Computed values

formula, space group, case, theory, remark, E_surf [J m-2]
AlB2-type TaB2, P6/mmm, "(11-20) surface, 7.7 Å film", BLYP, doubtful: it includes the strain energy of another functional's geometry, 1.44
(100) NiNa2RbO2 surface, No. 139, film thickness 6.9 Å, r2SCAN, doubtful: the reference from which the result counts may be unsound, 0.37
ScPd4Ga2Al, R-3m, "(10-10) surface, 6.3 Å film", rev-vdW-DF2, doubtful: it includes the strain energy of another functional's geometry, 1.49
(010) BiPbFr surface, No. 44, film thickness 10.8 Å, HSE06, -, 0.14
(100) MoGaO4F surface, No. 129, film thickness 6.8 Å, SevenNet-l3i5+D3(BJ) (machine-learned potential), -, 0.42
Ca2Mg5Y, I4/mmm, "(100) surface, 5.3 Å film", PBEsol, -, 0.75
Pd8AuSn2, Immm, "(001) surface, 6.0 Å film", PBEsol, -, 1.65
(10-10) RhNaRb2Cl6 surface, No. 164, film thickness 12.0 Å, HSE06, -, 0.10
(10-10) InPtU surface, No. 189, film thickness 18.9 Å, PBEsol, -, 1.58
baryte (barium sulfate), -, "(001) surface plane, film thickness 7.1 Å", vdW-DF3-opt2, doubtful: it includes the strain energy of another functional's geometry, 0.49
(001) Rh2Ir surface, No. 141, film thickness 22.8 Å, PBEsol, -, 3.20
(010) NbTaN surface, No. 11, film thickness 9.3 Å, HSE12, doubtful: it includes the strain energy of another functional's geometry, 2.94